DFT results

* Hf7As4 (C2/m): DFT (r2SCAN) average Bader volume of Hf 16.8 Å3, average Bader volume of As 23.2 Å3
* Ba2Ga2Sn3 (C2/m): DFT (r2SCAN) CIE L* 80, CIE 1976 a* coordinate -4, CIELAB b* 2, CIELAB chroma C* 4
* MgAs$_{2}$O$_{4}$ (No. 135): DFT (r2SCAN) atomic volume 14.0 A^3/atom
* PtZrBa (No. 129): DFT (r2SCAN) average Bader volume of Ba 31.3 Å3, average Bader volume of Zr 17.0 Å3, average Bader volume of Pt 38.2 Å3
* In$_{4}$TiSc$_{3}$ (No. 123): DFT (r2SCAN) In 5p electron count per atom (filled states) 2.5, occupied In 5p band center relative to the Fermi level -2.74 eV
* Al$_{3}$Au$_{4}$Sc (No. 166): DFT (r2SCAN) atomic volume 17.1 A^3/atom
* NiAgBi2 (P-3m1): DFT (r2SCAN) (remark: metallic, and in good metals electrons carry most of the heat) ratio of bulk modulus to shear modulus 2.81, speed of sound (longitudinal) 3.23 km/s, transverse sound velocity 1.59 km/s, average sound speed v$_{avg}$ 1.78 km/s, θ$_{Debye}$ 188 K, minimal lattice thermal conductivity (k$_{min}$) 0.45 W/mK
* HfTaAg (P4/nmm): DFT (r2SCAN) modulus of rigidity 60.2 GPa, Young's modulus of elasticity 159 GPa, lateral contraction ratio ν 0.32, ρ$_{calc}$ 13.7 g/cm³, hydrostatic bulk modulus 145 GPa, universal anisotropic index 0.56
* ZnThGe$_{2}$ (No. 139): DFT (r2SCAN) atomic volume 21.1 A^3/atom
* HgTlSbTe$_{3}$ (No. 36): r2SCAN+rVV10 energy above the convex hull 19 meV/atom, atomization energy per atom 2.43 eV per atom, ρ$_{calc}$ 7.85 g/cm³, ΔE$_{f}$ with SOC -0.177 eV per atom
* Ni$_{2}$ScYSb$_{2}$ (No. 6): r2SCAN+SOC valence-band spin-orbit splitting Δ$_{SO}$ 0.12 eV, VB spin splitting 0.00 meV, spin splitting of the conduction band 0.00 meV, linear spin-splitting coefficient of the conduction band 0.11 eV Å
* TaBaRbSe$_{4}$ (No. 11): r2SCAN+rVV10 energy above the convex hull 0.0 meV/atom, atomization energy per atom 4.70 eV per atom, ρ$_{calc}$ 5.06 g/cm³, ΔE$_{f}$ with SOC -1.532 eV per atom